We ran DFT-PBEsol on neutral Bi on the Ga site (Bi_Ga) (12-fold site) in BiGa5Sr5 (P-6m2, No. 187) (33-atom supercell) and found that its density of states within about 0.4 eV of the Fermi level is 0.407 states/eV per atom. We ran DFT-HSE06 on substitutional S on the P site (S_P) in Mg2Si2PAs3 (C2, No. 5) (1 out of 4) and found that its calculated widest gap near the Fermi level is 1.641 eV and its calculated gap between filled and empty levels is 0.000 eV. When a neutral Pd-on-Sc antisite (11-fold site) in Sc5Pd2As (Fmmm) (32-atom cell) is calculated with r2SCAN+SOC, the density of states within about 0.4 eV of the Fermi level is 0.807 states/eV per atom. When Al2GeO5 (Cmcm, No. 63) is calculated with DFT-PBEsol, the volume is 10.0 Å³/atom. We ran DFT-PBEsol on a SnAg3Mg4(11-20) slab (R-3m, No. 166) (slab thickness = 9.5 Å) (remark: doubtful) and found that its density of states within about 0.2 eV of the Fermi level is 0.341 states/eV per atom. When the (11-20) surface of VB3 (R-3m) (7.3 Å film) is calculated with r2SCAN+D3(BJ), the surface energy is 3.79 J/m2. When neutral Ge on the Na site (Ge_Na) (site 1 of 2) in CdNa2GeO4 (I-4, No. 82) (40-atom supercell) is calculated with DFT-r2SCAN, the mean outward shift of the defect site's first shell of neighbours is -0.076 Å and the largest shift of a host atom is 0.091 Å. We ran rev-vdW-DF2 on a MgBaS2(001) slab (Pnma, No. 62) (slab thickness = 6.9 Å) (remark: doubtful: it includes the strain energy of another functional's geometry) and found that its surface energy is 0.69 J/m2. We ran HSE12 on the (100) surface of CoAuCu4Sn6 (C2/m) (6.2 Å film) and found that its calculated band gap is 0.00 eV. We ran r2SCAN+D3(BJ) on Bi substituting for Se (site 4 of 4) in In3Ga5Se4S4 (P3m1) (1 in 12) and found that its lattice constant a is 3.787 Å, its lattice constant c is 32.22 Å, its mean distance from the doped site to its 3 nearest neighbours is 2.658 Å and its change in volume per atom is 0.997 %. When an Al2Sr3Ge2(010) slab (Immm, No. 71) (slab thickness = 4.8 Å) is calculated with DFT-HSE06, the work function is 2.52 eV. When the (110) surface of V2RhPd2 (I4/mmm) (3.8 Å film) is calculated with DFT-PBEsol, the surface energy is 2.46 J/m2. We ran MACE-MPA-0 (machine-learned potential) on a GaLa5Se4(100) slab (I4/m, No. 87) (slab thickness = 14.4 Å) and found that its surface energy is 0.78 J/m2. When a sheet of AcFBrI is calculated with DFT-PBEsol (remark: doubtful), the electron affinity is 3.06 eV. We ran vdW-DF3-opt2 on substitutional Hf on the Y site (Hf_Y) (10-fold site) in NiY2Ge6 (Pm, No. 6) (1 out of 8) and found that its density of states within about 0.4 eV of the Fermi level is 0.275 states/eV per atom. We ran HISS+SOC on AlGa2Te4 (I-42m, No. 121) and found that its density of states within about 0.4 eV of the Fermi level is 0.346 states/eV per atom.